First-principles data

Crystal & Space group & Functional & Result \\
\hline
Rb$_{2}$TeBr$_{3}$Cl$_{3}$ & No. 8 & DFT-HSE06 & V/N 35.0 A^3/atom \\
ScPt$_{6}$Zn & No. 123 & DFT-HSE06 & calculated energy gap 0.00 eV \\